r²SCAN predicts that BaAu10Sn in #47 has a Re εr at 633 nm wavelength of -7.9 and an ε″(633 nm) of 14. r²SCAN gives Sr2Au4In3Sn in #115 a Re εr at 633 nm wavelength of -14 and an ε″(633 nm) of 14. r²SCAN gives ScRhPtCu in #216 a Re εr at 633 nm wavelength of -5.0 and an ε″(633 nm) of 27. r²SCAN gives V2MnIr in #216 a Re εr at 633 nm wavelength of 20 and an ε″(633 nm) of 40. r²SCAN predicts that ZrCoRhSn in F-43m has a Re εr at 633 nm wavelength of 24 and an ε″(633 nm) of 19. r²SCAN+rVV10 gives Sr3Au4Sb4 in Immm a Re εr at 633 nm wavelength of 5.7 and an ε″(633 nm) of 16. r²SCAN gives Dy3Cu4Ge4 in Immm a Re εr at 633 nm wavelength of 6.1 and an ε″(633 nm) of 18. r²SCAN gives ZrPdZn11 in #12 a Re εr at 633 nm wavelength of -3.0 and an ε″(633 nm) of 20. r²SCAN+rVV10 predicts that Cu3GaTe4 in #160 has a Re εr at 633 nm wavelength of 0.75 and an ε″(633 nm) of 4.1. r²SCAN predicts that Y2RhIr in #225 has a Re εr at 633 nm wavelength of -8.1 and an ε″(633 nm) of 10. r²SCAN predicts that SrLaNi8B2 in #191 has a Re εr at 633 nm wavelength of -0.08 and an ε″(633 nm) of 25. r²SCAN gives SrIrIn4 in Cmcm a Re εr at 633 nm wavelength of -7.9 and an ε″(633 nm) of 19. r²SCAN gives YNi5Sb3 in #63 a Re εr at 633 nm wavelength of -0.65 and an ε″(633 nm) of 17. r²SCAN gives YRhInGa4 in #123 a Re εr at 633 nm wavelength of 2.0 and an ε″(633 nm) of 24. r²SCAN gives SrNiZn in #12 a Re εr at 633 nm wavelength of -2.9 and an ε″(633 nm) of 16. r²SCAN gives YZnSi in #109 a Re εr at 633 nm wavelength of 5.8 and an ε″(633 nm) of 13. r²SCAN gives Ba2MgAu3In4 in #115 a Re εr at 633 nm wavelength of -8.6 and an ε″(633 nm) of 16. r²SCAN predicts that NiIr in #187 has a Re εr at 633 nm wavelength of -8.8 and an ε″(633 nm) of 35. r²SCAN gives La4ZnGa3 in #139 a Re εr at 633 nm wavelength of -1.7 and an ε″(633 nm) of 23. r²SCAN gives ScZn2Al in #40 a Re εr at 633 nm wavelength of -5.7 and an ε″(633 nm) of 21. r²SCAN predicts that LaAu2AlSi in P4/nmm has a Re εr at 633 nm wavelength of 2.6 and an ε″(633 nm) of 15. r²SCAN predicts that Hf2Zn3Al in Pmm2 has a Re εr at 633 nm wavelength of 2.6 and an ε″(633 nm) of 17. r²SCAN gives Zr2NbRu3 in #65 a Re εr at 633 nm wavelength of 8.2 and an ε″(633 nm) of 26. r²SCAN gives NbAs in #187 a Re εr at 633 nm wavelength of 8.7 and an ε″(633 nm) of 23. r²SCAN gives MgCoNiGa in #216 a Re εr at 633 nm wavelength of -7.4 and an ε″(633 nm) of 18. r²SCAN predicts that Pt6In2H in #225 has a Re εr at 633 nm wavelength of -6.1 and an ε″(633 nm) of 53. r²SCAN gives BaCaPd2Zn2 in #164 a Re εr at 633 nm wavelength of -7.7 and an ε″(633 nm) of 15. r²SCAN gives Nb6Ru2Al in #12 a Re εr at 633 nm wavelength of -3.7 and an ε″(633 nm) of 34. r²SCAN predicts that Ti3NbB4 in #6 has a Re εr at 633 nm wavelength of 8.3 and an ε″(633 nm) of 20. r²SCAN gives Ca3YIn2 in #26 a Re εr at 633 nm wavelength of -3.3 and an ε″(633 nm) of 17. r²SCAN+rVV10 gives TaWS4 in #38 a Re εr at 633 nm wavelength of 9.7 and an ε″(633 nm) of 0.54. r²SCAN gives La5In3O in #140 a Re εr at 633 nm wavelength of -1.9 and an ε″(633 nm) of 15.